DFT results

AlMo4S8 (R3m) / r2SCAN meta-GGA / electric field gradient Vzz at Al: 0.23 ×10²¹ V/m² / EFG asymmetry parameter η at the Al site: 0.00 / modulus of the aluminum nuclear quadrupole coupling e²Qq/h: 0.812 MHz / highest zero-field quadrupole resonance frequency of the Al nuclei: 0.244 MHz
RbPdH2F8 (P-1) / HSE06 hybrid DFT / calculated min. direct gap: 1.74 eV